Calculated properties

According to transition-state theory on ωB97M-V//r2SCAN+rVV10, the reaction O-H* + Hf(NMe2)4 → O-Hf(NMe2)3* + HNMe2 (Hf(NMe2)4 = tetrakis(dimethylamido)hafnium) at a full inhibitor layer of (dimethylamino)trimethylsilane (bound by SiMe3(NMe2) + H* → SiC3H9* + C2H7N; 0.7 per nm²) on SiOCH, modeled as methylated amorphous SiO2 with 2.8 Si-CH3 and 1.4 OH per nm² (at a gas pressure of 10 Pa, in a 1.45 nm² simulation cell) (remark: not checked against measurements; from a constrained structure, not a true saddle; one patch of a glass that a learned potential made; the slab may have a lower form; the top may be a constrained point on the way into the layer; with estimated vibrations) has an Arrhenius activation energy of the surface reaction starting from the adsorbed state at 250 °C of 0.61 eV, a log10 of the first-order rate constant for reaction of the adsorbed species, in s⁻¹, at 250 °C of 4.0, a log10(k_rev/s⁻¹) at 250 °C of -1.5 and a log10 of the fraction of impinging molecules that react at 250 °C of -6.9.